DFT results

Formula & Space group & Method & Remark & Mixing energy relative to Al$_2$CO and Al$_2$CS in the R3m structure [meV/atom] \\
\hline
monoclinic Al$_4$C$_2$SO & Pm & PBE+D2 & doubtful: it includes the strain energy of another functional's geometry & 33.48 \\